adsorbed RuCl2(CO) on Al-terminated RuAl(100) by rev-vdW-DF2 => longest Ru-Cl bond length in the adsorbate 2.68 Å